Task: estimate the r2SCAN result for B6 Br1 Cs3 H12 Se4 (P6₃mc, hexagonal) (T/K = 300).
Answer: κ_L ∥ a (within one 100 nm grain) 0.33 W/m·K, κ_L ∥ b (within one 100 nm grain) 0.33 W/m·K and c-axis lattice thermal conductivity of a single 100 nm grain 0.47 W/m·K

Q: What does r2SCAN + spin-orbit coupling give for B4 Mn3 W1 (Pm, monoclinic)?
A: The local orbital moment on W with [−0.83 0 1] as the spin quantisation axis is 0.012 μ_B.

Task: estimate the r2SCAN result for recoil-free γ-ray resonance absorption by iridium-193 in Cr5 Ir1 V6 (Immm, orthorhombic).
Answer: ΔE_Q(Ir) 0.41 mm/s, principal EFG component V_zz at the Ir site 2.61 ×10²¹ V/m² and asymmetry parameter η of the Ir EFG tensor 0.21

Q: What does r2SCAN give for ScNb3(PO4)6 (R3) (at 300 K)?
A: The percentage of the inverse lifetime of heat-carrying phonons due to four-phonon collisions is 9 and the coherences' conductivity κ_C as a percentage of total lattice thermal conductivity is 34.

Q: What does r2SCAN + spin-orbit coupling give for Cr4 N1 (I4₁md, tetragonal)?
A: The magnetic anisotropy energy density is 0.69 MJ/m³ and the magneto-crystalline anisotropy energy E_MCA is 0.065 meV per magnetic atom.

Q: What does r2SCAN give for K3O(NO2) (I4cm)?
A: The hole effective mass including the polaron correction is 5.2 m_e.

Task: estimate the r2SCAN+rVV10 result for Ba1 Ga2 Se6 Si1 (P1, triclinic).
Answer: per-axis rms displacement of Ba atoms from equilibrium at 298 K 0.149 Å, per-axis rms displacement of Ga atoms from equilibrium at 298 K 0.106 Å, per-axis rms displacement of Si atoms from equilibrium at 298 K 0.099 Å and per-axis rms displacement of Se atoms from equilibrium at 298 K 0.111 Å

Task: estimate the r2SCAN + spin-orbit coupling result for In2 S3 (Cmc2₁, orthorhombic).
Answer: n_i(900 K) 1.6e+15 per cm³

Q: What does r2SCAN give for the 197Au Mössbauer spectrum of VCuAu2 (P4/mmm)?
A: The ΔE_Q(Au) is -0.54 mm/s, the principal EFG component V_zz at the Au site is -5.06 ×10²¹ V/m² and the asymmetry parameter η of the Au EFG tensor is 0.00.

Task: estimate the r2SCAN+rVV10 result for Ba3 Ca2 Sb3 (P6₃/mcm, hexagonal).
Answer: energy above the ground-state hull 64 meV atom⁻¹, E_coh 3.62 eV/atom, D_calc 4.79 g/cc and DFT+SOC formation energy -1.181 eV/atom

Q: What does r2SCAN+rVV10 give for Ag2 Cl6 Ir1 Tl1 (R-3, rhombohedral)?
A: The magnitude of the Ir quadrupole coupling constant is 0.406 MHz and the highest nuclear quadrupole resonance frequency of iridium is 0.203 MHz.

Task: estimate the HSE06 result for Mn3 O10 Zn1 (P1, triclinic).
Answer: max. abs. magnetic moment per Mn atom (within atomic spheres) 2.66 μ_B and max. abs. magnetic moment per O atom (within atomic spheres) 0.62 μ_B

Q: What does r2SCAN+rVV10 give for Au1 Se1 Te2 (C2/m, monoclinic)?
A: The principal EFG component V_zz at the Au site is 13.8 ×10²¹ V/m², the asymmetry parameter η of the Au EFG tensor is 0.51, the magnitude of the Au quadrupole coupling constant is 183 MHz and the highest nuclear quadrupole resonance frequency of gold is 95.1 MHz.

Q: What does r2SCAN + spin-orbit coupling give for CaYNi10 (Pmmm)?
A: The orbital moment μ_L of Y for spins parallel to the a axis is -0.005 μ_B and the orbital magnetic moment of yttrium with spins along the b axis is -0.004 μ_B.

Task: estimate the r2SCAN result for V2MnFe (Fm-3m) (remark: may be wrong, to judge by measurements).
Answer: D_sw 9020 meV Å² and exchange stiffness A 67 pJ/m

Q: What does r2SCAN give for Ni2 Si2 Yb1 (I4/mmm, tetragonal)?
A: The CIELAB a* is 4.

Q: What does r2SCAN give for Fe2Ni6Ir (C2/m)?
A: The principal EFG component V_zz at the Ir site is -3.30 ×10²¹ V/m², the asymmetry parameter η of the Ir EFG tensor is 0.99, the magnitude of the Ir quadrupole coupling constant is 65.2 MHz and the highest nuclear quadrupole resonance frequency of iridium is 37.6 MHz.

Q: What does r2SCAN+rVV10 shifted to the HSE06 gap give for Cl1 F1 O1 Ru1 (Imm2, orthorhombic)?
A: The refractive index at 589 nm is 4.59 and the birefringence at 589 nm is 7.220.

Task: estimate the r2SCAN with HSE06 band edges result for W on Ta's site in Sr4Ta2O9 (P63/m).
Answer: emission linewidth at 300 K for hole capture by the 0 charge state 0.71 eV

Q: What does r2SCAN+rVV10 with HSE06 band edges give for W-site P (PW) in 2H-WS₂ (P6₃/mmc, hexagonal) (remark: further charges may be stable)?
A: The ε(0/-) − E_v is 0.35 eV and the E_c − ε(0/-) is 1.22 eV.

Q: What does r2SCAN give for Ir2 Pd1 Rh4 (R-3m, rhombohedral)?
A: The principal EFG component V_zz at the Ir site is 3.93 ×10²¹ V/m², the asymmetry parameter η of the Ir EFG tensor is 0.00, the magnitude of the Ir quadrupole coupling constant is 77.6 MHz and the highest nuclear quadrupole resonance frequency of iridium is 38.8 MHz.

Q: What does r2SCAN give for Ag5 Au1 Zn4 (C2/m, monoclinic)?
A: The principal EFG component V_zz at the Au site is 11.6 ×10²¹ V/m², the asymmetry parameter η of the Au EFG tensor is 0.45, the magnitude of the Au quadrupole coupling constant is 153 MHz and the highest nuclear quadrupole resonance frequency of gold is 79.0 MHz.

Q: What does r2SCAN give for the 193Ir Mössbauer spectrum of CeIrAlH2 (P63/mmc)?
A: The ΔE_Q(Ir) is -0.90 mm/s, the principal EFG component V_zz at the Ir site is -5.79 ×10²¹ V/m² and the asymmetry parameter η of the Ir EFG tensor is 0.20.

Task: estimate the GW (G0W0 from r2SCAN) result for Al1 Cu2 In1 S4 (I-42m, tetragonal).
Answer: computed smallest direct gap 1.81 eV, computed energy gap including spin-orbit interaction 1.78 eV and computed minimum vertical band gap in the presence of SOC 1.78 eV